According to GW (G0W0@PBE), Bi2O2Se (space group I4/mmm) (at 4.5 GPa) has a calculated energy band gap of 1.1 eV.
According to r²SCAN, TaNb2N3 (space group Cm) (-2.4% biaxial strain in the (001) plane, other dimensions held) has an average nearest-neighbor distance of 2.175 Å, a minimum first-shell distance around Nb of 2.172 Å and a maximum distance from Nb to its first-shell neighbors of 2.242 Å.
At the SevenNet-0 (machine-learned potential) level, orthorhombic YRe$_{2}$SiC (space group Cmcm) ((001) plane strained biaxially by -1%) shows an energy relative to the unstrained structure of 2.092 meV per atom and an avg. in-plane stress (+ = tension) of -2.118 GPa.
At the GGA-PBE level, trigonal ordered Mg$_{0.5}$Zn$_{0.5}$Te (space group P3m1) ((0001) plane strained biaxially by +2%) shows a cell volume per atom of 33 A^3/atom.
At the PET-OMAD-S (machine-learned potential) level, rhombohedral zinc carbide Zn$_{4}$C$_{3}$ (space group R$\bar{3}$m) shows a K$_{0}$ of 130 GPa.
According to HSE06@PBE, triclinic ordered SnGeTe$_{2.25}$S$_{0.75}$ (space group P1) has a calculated energy band gap of 0.8 eV.
According to GGA-PBEsol, monoclinic tantalum niobium oxide TaNbO$_{5}$ (space group Pm) ((001) plane strained biaxially by -1%) has a maximum distance from O to its first-shell neighbors of 2.167 Å and a (001) out-of-plane strain of 0.676 %.
At the MS2 level, orthorhombic TiNbSiGe (space group Pmm2) shows a calculated energy band gap of 0.0 eV.
At the SCAN level, trigonal ordered ZnS$_{0.5}$Se$_{0.5}$ (space group P3m1) ((0001) plane strained biaxially by -1.5%) shows a calculated minimum direct band gap of 1.859 eV.
According to HSE, cubic double perovskite Ba$_{2}$AgO$_{6}$I (at 12 gigapascals) has a calculated minimum direct band gap of 0.866 eV.
According to SevenNet-0 (machine-learned potential), hexagonal indium gallium sulfide InGaS$_{3}$ (space group P6$_{3}$/mmc) has a C$_{44}$ of 29.03 GPa.
According to rev-vdW-DF2, hexagonal boron arsenide (space group P6$_{3}$/mmc) has a softest optical mode frequency at q = 0 (negative if unstable) of 30.67 cm⁻¹.